Calculated properties

r2SCAN gives AsLaO [I4<sub>1</sub>/amd, tetragonal] a modulus of rigidity (G) of 38 GPa and a tensile modulus of 98 GPa.
r2SCAN+rVV10 predicts that PtS<sub>4</sub>Sn [P-3m1, trigonal] has a modulus of rigidity (G) of 27 GPa and a tensile modulus of 67 GPa.
Boltzmann equation in r2SCAN+rVV10 predicts that BrCdCl [R3m, rhombohedral] (temperature: 300) has an average lattice thermal conductivity at 300 K from the Boltzmann transport equation with r2SCAN of 2.08 W m-1 K-1, a lattice thermal conductivity along the least conductive direction at 300 K (dispersion-corrected r2SCAN) of 0.81 W m-1 K-1, an anisotropy factor κ<sub>lat</sub>(max)/κ<sub>lat</sub>(min) at T = 300 K from the BTE with the r2SCAN meta-GGA of 3.35, a mean phonon Γ/ω (r2SCAN+vdW, 300 K) of 5.0 % and a ratio of coherence conductivity κ<sub>c</sub> to total lattice thermal conductivity κ<sub>L</sub> at 300 K (BTE with the r2SCAN functional) of 3.94 %.
Boltzmann equation in the hybrid HSE06 predicts that K<sub>4</sub>S<sub>2</sub>SeZn [P-1, triclinic] (temperature: 200) has an average lattice thermal conductivity at 200 K from the Boltzmann transport equation (HSE06) of 0.56 W m-1 K-1, a lowest principal lattice thermal conductivity (LTC) at 200 K from an HSE06 phonon BTE calculation of 0.43 W m-1 K-1, a ratio of maximum to minimum directional lattice thermal conductivity at 200 K from the Boltzmann transport equation with HSE06 of 1.63, an average phonon linewidth-to-frequency ratio at 200 K from the Boltzmann transport equation with HSE06 of 6.38 % and an off-diagonal share of the lattice thermal conductivity at 200 K in an HSE06 BTE calculation of 39.06 %.
r2SCAN+rVV10 predicts that BeS<sub>3</sub>Si [I-42d, tetragonal] has an incompressibility of 63 GPa.
r2SCAN predicts that Be<sub>2</sub>Ga<sub>2</sub>O<sub>5</sub> [Ima2, orthorhombic] has an enthalpy of formation of -2.3 eV/atom.
r2SCAN+rVV10 gives Al<sub>4</sub>As<sub>5</sub>Ga [Cmc2<sub>1</sub>, orthorhombic] an enthalpy of formation of -0.6 eV/atom.
r2SCAN+rVV10 gives La2BiTe3 [P-4m2] a mass per unit volume of 7.47 g cm⁻³, an E<sub>hull</sub> (compound itself excluded from the hull) of 18 meV/atom, a cohesive energy of 4.61 eV/atom and a density of states at the Fermi energy of 0.16 per eV per atom.
PBE0 predicts that Ac<sub>2</sub>NbO<sub>12</sub>TaZr<sub>2</sub> [P2, monoclinic] has a mean atomic volume of 15 Å^3/atom.
phonons alone in r2SCAN, at 300 K predicts that Be<sub>4</sub>CuPd [F-43m, cubic] (spin-orbit: if heavy) has an intrinsic (phonon-limited) resistivity ρ at 300 K of 7.03 micro-ohm cm and an electron MFP at 300 K (r²SCAN, incl. SOC correction if any) of 15.2 nm.
r2SCAN+rVV10 predicts that Bi<sub>5</sub>In<sub>5</sub>Sn<sub>2</sub> [C2/m, monoclinic] has an incompressibility of 46 GPa.
r2SCAN+U gives Mg<sub>31</sub>NiO<sub>32</sub> [R-3m, rhombohedral] a maximum atomic magnetic moment μ<sub>max</sub> of 1.69 μB.